Compound	Case	Functional	Remark	Result
bilayer of H-MoSeTe (Te-Mo-Se from the bottom) on H-MoSeTe (Se-Mo-Te from the bottom) sliding from AbA BaB to AbA CbC stacking	sites lettered from the bottom, anions in capitals	DFT-LDA	not checked against measurements; the LDA lacks long-range dispersion	interlayer binding energy (in AbA BaB stacking) 15.16 meV/Å²
4-layer stack of GaSe in AbbA CaaC BccB CbbC stacking	sites lettered from the bottom, anions in capitals	rev-vdW-DF2	not checked against measurements; sensitive to the choice of valence shells	interlayer binding energy (per interface) 15.58 meV/Å²
a parallel bilayer of MgCl2 on PtSe2 sliding from AbC AbC to AbC BcA stacking	sites lettered from the bottom, anions in capitals, strained to a common lattice	optB86b-vdW	not checked against measurements; sensitive to the choice of valence shells	interlayer binding energy (in AbC BcA stacking) 16.83 meV/Å²; sliding barrier (out of AbC BcA stacking) 12.42 meV per unit cell; sliding barrier per area (out of AbC BcA stacking) 1.059 meV/Å²; sliding barrier (out of AbC AbC stacking) 11.43 meV per unit cell; peak interlayer shear stress (out of AbC BcA stacking) 244 MPa
an antiparallel bilayer of WSi2N4 on MoSi2N4 sliding from AbBcBbA BaAcAaB to AbBcBbA CbBaBbC stacking	sites lettered from the bottom, anions in capitals, strained to a common lattice	rev-vdW-DF2	not checked against measurements; this method probably binds layers somewhat too strongly	interlayer binding energy (in AbBcBbA BaAcAaB stacking) 25.64 meV/Å²; sliding barrier (out of AbBcBbA BaAcAaB stacking) 39.12 meV per unit cell; sliding barrier per area (out of AbBcBbA BaAcAaB stacking) 5.348 meV/Å²; sliding barrier (out of AbBcBbA CbBaBbC stacking) 0.55 meV per unit cell
a bilayer of SnSSe (Se-Sn-S from the bottom) on SnSe2 sliding from AbC AbC to AbC BcA stacking	sites lettered from the bottom, anions in capitals, strained to a common lattice	optB86b-vdW	not checked against measurements; sensitive to the choice of valence shells	interlayer binding energy (in AbC AbC stacking) 21.08 meV/Å²; sliding barrier (out of AbC AbC stacking) 33.94 meV per unit cell; sliding barrier per area (out of AbC AbC stacking) 2.729 meV/Å²; sliding barrier (out of AbC BcA stacking) 6.31 meV per unit cell; peak interlayer shear stress (out of AbC AbC stacking) 499 MPa
a 5-layer stack of WSe2 in AbA BcB CaC AcA BaB stacking	sites lettered from the bottom, anions in capitals	rev-vdW-DF2	not checked against measurements; sensitive to the choice of valence shells	interlayer binding energy (per interface) 22.64 meV/Å²
bilayer of GaSe-type GaInS2 (S-In-Ga-S from the bottom) on GaSe sliding from AbbA BaaB to AbbA CbbC stacking	sites lettered from the bottom, anions in capitals, strained to a common lattice	optB86b-vdW	not checked against measurements; sensitive to the choice of valence shells	interlayer binding energy (in AbbA CbbC stacking) 18.99 meV/Å²; sliding barrier (out of AbbA CbbC stacking) 14.70 meV per unit cell; sliding barrier per area (out of AbbA CbbC stacking) 1.208 meV/Å²; sliding barrier (out of AbbA BaaB stacking) 14.14 meV per unit cell; peak interlayer shear stress (out of AbbA CbbC stacking) 290 MPa
monolayer PtSe2 on a polar monolayer of CuBiP2S6	√3×√3 on 1×1 cells, rotated by 30°, the polar layer strained to fit, the polar layer's dipole away from PtSe2, which lies on its side without the Cu	r2SCAN+rVV10	not checked against measurements	interlayer binding energy 16.18 meV/Å²; interlayer spacing between the facing atomic planes 3.140 Å; electrostatic potential step (vacuum above minus below) -0.346 V; electron transfer from the polar layer to PtSe2 1.56 ×10¹² cm⁻²
monolayer BN on a polar monolayer of CuBiP2Se6	√7×√7 on 1×1 cells, rotated by 19°, the polar layer strained to fit, the polar layer's dipole away from BN, which lies on its side without the Cu	rev-vdW-DF2	not checked against measurements; sensitive to the choice of valence shells	interlayer binding energy 15.40 meV/Å²; interlayer spacing between the facing atomic planes 3.450 Å
a bilayer of PtSSe (Se-Pt-S from the bottom) on SnS2 sliding from AbC AcB to AbC BaC stacking	sites lettered from the bottom, anions in capitals, strained to a common lattice	r2SCAN+rVV10	not checked against measurements	interlayer binding energy (in AbC AcB stacking) 16.99 meV/Å²; sliding barrier (out of AbC AcB stacking) 20.90 meV per unit cell; sliding barrier per area (out of AbC AcB stacking) 1.832 meV/Å²; sliding barrier (out of AbC BaC stacking) 9.88 meV per unit cell; peak interlayer shear stress (out of AbC AcB stacking) 386 MPa
MoS$_2$ 6-layer with stacking sequence AbA/BcB/CaC/BcB/CaC/BcB	sites lettered from the bottom, anions in capitals	r2SCAN+rVV10	not checked against measurements	interlayer binding energy (per interface) 22.18 meV/Å²
a 6-layer stack of WS2 in AbA BcB CaC AbA CaC AbA stacking	sites lettered from the bottom, anions in capitals	r2SCAN+rVV10	not checked against measurements	interlayer binding energy (per interface) 22.39 meV/Å²
bilayer of GaSe-type Ga2SSe (Se-Ga-Ga-S from the bottom) on ZrS2 sliding from AbC AbbA to AbC BccB stacking	sites lettered from the bottom, anions in capitals, strained to a common lattice	DFT-LDA	not checked against measurements; the LDA lacks long-range dispersion	interlayer binding energy (in AbC AbbA stacking) 11.75 meV/Å²